Computed values

Calculations on Al2 Ga1 In1 O6 in R3 with SevenNet-l3i5 (machine-learned potential) yield a bulk modulus B of 193 GPa.

With DFT (PBEsol), we obtain for ordered KCl0.6Br0.4 in Immm (remark: doubtful) a hole conductivity effective mass (directional harmonic mean) of 1.833 mₑ.

With DFT (PBE), we obtain for ordered InBr0.5Cl0.5 in Pm (remark: doubtful: the cell and its end members may not have kept one structure) a mixing energy relative to InBr and InCl in the Cmcm structure of 5.653 meV atom⁻¹.

Calculations on Pd2 Sb2 Se1 Te1 in P21 with r2SCAN meta-GGA yield an E_form of -0.40 eV atom⁻¹.

With GW (G₀W₀@PBE), we obtain for Na2MgSe2 in P-4m2 a calculated bandgap energy of 3.86 eV.

Calculations on neutral Ga on the Al site (site 5 of 5) in ordered Ga0.375Al0.625As in P3m1 (48-atom cell, from the pure elements) with SevenNet-0 (machine-learned potential) yield a defect formation energy of 0.26 eV.

With DFT (PBEsol), we obtain for a (010)-oriented surface of Al2 Co1 Ni2 Ti1 in Amm2 (4.1 Å film) a mean nearest-neighbour (NN) spacing of 2.425 Å, a film thickness measured between the outermost atomic centers of 2.373 Å and a shortest interatomic distance of 2.364 Å.

With DFT-LDA, we obtain for P replacing Te in C1 Te2 Ti2 in I4/mmm (1 in 10) a N(E) within ~0.4 eV of E_F of 0.645 states/eV per atom.